{"compound": "Si(100)-(2×1), with one Cl on each dimer atom", "system": "S atom (in F2S, which has no bond to the surface; bonded to 2 F) of reacted SF4 (split into F2S (with no bond to the surface) and 2 × F (on Si)), coverage 0.85 per nm²", "method": "r2SCAN ΔSCF on r2SCAN+rVV10 geometries", "remark": "not checked against measurements; other products may be lower", "S 2p3/2 initial-state shift vs. S bound to 4 F in SF4(g) [eV]": -3.88}